Simulation summary

We ran HSE on near-interface V_O, a-Al2O3 on bixbyite In2O3(001) (3.1 Å deep in the a-Al2O3 layer measured from interface 2, bonded to 3 Al) (remark: one site in one model; one charge is only metastable; not converged with the cell's size; a lower structure may be missing; this method missed its lab check; includes rebonding) and found that its vertical level above valence band of bixbyite In2O3 (charge +1 to +2) is 1.81 eV, its reorganisation energy released in charge state +2 after vertical charge transition from +1 is 2.91 eV and its ΔQ = (Σ m_i ΔR_i²)^½ between charge states +2 and +1 is 13.8 amu^½ Å.